Computed values

With r²SCAN on r²SCAN+rVV10 geometries, we obtain for a surface Ge atom (bonded to 3 Ge, and to Si of the adsorbate; 0.1 Å above the adsorbate-free surface's top heavy atom) beside the adsorbed product of the step Ge-H* + SiMe3(NMe2) → Ge-SiMe3* + HNMe2 on (2×1)-reconstructed Ge(100) surface with each dimer atom capped by one H (surface coverage 0.78 nm⁻²) (remark: the product may have lower forms) a Bader charge of Ge (ground state) of -0.22 e and a Bader charge of Ge (with the core hole, counting its charge) of -0.63 e.